Simulation summary

With hybrid DFT (HSE06), we obtain for orthorhombic Ag₃Au₃Mg₂ (Immm) (remark: doubtful: it includes the strain energy of another functional's geometry) a formation energy of -0.26 eV per atom.
With r2SCAN+D4, we obtain for monoclinic Ga₂AlIn₂P₄As (Cm) (remark: doubtful: it includes the strain energy of another functional's geometry) a formation energy of -0.47 eV per atom.
With hybrid DFT (HSE06), we obtain for NbAu2 (Cmcm) (remark: doubtful: it includes the strain energy of another functional's geometry) a formation energy of -0.09 eV per atom.
With rVV10, we obtain for triclinic Pb₈SeSTe₆ (P1̄) (remark: doubtful: it includes the strain energy of another functional's geometry) a formation energy of -0.44 eV per atom.
Calculations on rhombohedral SnZn₂GeO₆ (R3) with DFT (PBEsol) yield a formation energy of -1.60 eV per atom.
Calculations on Zr2Ti4TaMoGe4 (I4mm) with DFT (PBEsol) yield a formation energy of -0.59 eV per atom.
Calculations on triclinic Ta₃ZrSi₄C₈ (P1) with DFT (PBEsol) yield a formation energy of -0.01 eV per atom.
With PET-MAD-S 1.6 (machine-learned potential), we obtain for tetragonal BiTi₂ (I4/mmm) a formation energy of -0.21 eV per atom.
When Ho2O3 (Ia-3) is measured, the formation enthalpy is -449.5 kcal/mol (298 K, combustion calorimetry). Calculations on trigonal Ho₂O₃ (P3̄m1) with DFT (PBEsol) (remark: not the ground state) yield a formation energy of -3.43 eV per atom.
Calculations on Cu3TaSSe3 (R3m) with PET-OMat-S+D3(BJ) (machine-learned potential) yield a formation energy of -0.47 eV per atom.
Calculations on orthorhombic Co₂Fe₃Mn (Cmmm) with PET-OMat-S (machine-learned potential) yield a formation energy of -0.02 eV per atom.
With GAM, we obtain for orthorhombic Mg₂BaS₃ (Immm) (remark: doubtful: it includes the strain energy of another functional's geometry) a formation energy of -1.26 eV per atom.
Calculations on monoclinic Sc₃Te₂Se₂ (C2/m) with r2SCAN-L (remark: doubtful: it includes the strain energy of another functional's geometry) yield a formation energy of -1.61 eV per atom.
Calculations on a nanosheet of monoclinic Nb₂PdS₂Se₄ (C2/m) (1 ML) with rVV10 yield a formation energy of -0.65 eV per atom.
With optB86b-vdW, we obtain for a sheet of HfSbTe4 (C2/m) (1 layer) (remark: doubtful: it includes the strain energy of another functional's geometry) a formation energy of -0.29 eV per atom.
Calculations on cubic In₄Au₃CuZr₄ (P4̄3m) with DFT (r2SCAN) yield a formation energy of -0.54 eV per atom.